At the DFT-PBEsol level, Fe$_2$Co in I4/mmm shows a mean atomic volume of 11.0 Å^3/atom.